With r2SCAN, we obtain for NbReSSe₃ (P3m1) a total magnetic moment per atom of 0.0 μB per atom. With SCAN, we obtain for Co₂Ni (I4/mcm) a total magnetic moment per atom of 1.5 μB per atom. Calculations on EuPb₃ (P4/mmm) with WC yield a total magnetic moment per atom of 0.0 μB per atom. Calculations on Co₃Ni₂Cu₃Al₈ (Pmm2) (10 GPa) with PBEsol yield a total magnetic moment per atom of 0.0 μB per atom. With LAK, we obtain for FePt₃ (P4/mmm) (+0.75% (001) biaxial strain) a total magnetic moment per atom of 0.0 μB per atom. Experiment gives unstrained FePt3 (disordered fcc, Fm-3m) a saturation moment per atom of 1 μB (disordered by cold working, low temperature). With PBEsol, we obtain for K₂AgCoF₆ (Fm3̄m) a total magnetic moment per atom of 0.3 μB per atom. With PBEsol, we obtain for Co₃Pt₂Cu₃ (P4mm) (ε_biax = -3% in the (001) plane, all other strains zero) a total magnetic moment per atom of 0.7 μB per atom. With LDA, we obtain for MnCoNi₆ (C2/m) (+1% (001) biaxial strain) a total magnetic moment per atom of 1.0 μB per atom. With r2SCAN, we obtain for FeMn₃PtNi₃ (P4̄m2) a total magnetic moment per atom of 2.0 μB per atom. Calculations on an isolated sheet of GeVS₂Se₂ (lattice parameters set to TiVS₂Se₂ values) with PBEsol (remark: doubtful) yield a total magnetic moment per atom of 0.1 μB per atom. With PBEsol, we obtain for Co (Fm3̄m) a total magnetic moment per atom of 1.7 μB per atom. In the lab, it shows a saturation moment per atom of 1.7 μB (close-packed cubic). Calculations on FeCo₂Ge (Fm3̄m) (lattice parameters set to FeCo₂In values) with PBE yield a total magnetic moment per atom of 1.5 μB per atom. In the lab, unstrained FeCo2Ge (Fm-3m) shows a saturation moment per atom of 1.39 μB (at 4.2 or 5 K).